| crystal | space group | system | theory | remark | computed band gap [eV] |
|---|---|---|---|---|---|
| La$_{6}$Pt$_{2}$Au intermetallic | P-31m, #162 | - | vdW-DF3-opt1 | - | 0.0 |
| Cu$_{2}$GeSSe$_{2}$ | Cmc2$_{1}$, #36 | - | r²SCAN | - | 0.3 |
| ZrNbCu$_{2}$Sn$_{4}$ intermetallic | Cm, #8 | at 8 GPa | r2SCAN+rVV10 | - | 0.0 |
| MgTlO$_{6}$I | P312, #149 | - | WC | doubtful: the gap is so narrow that the bands may be crossed or inverted | 0.1 |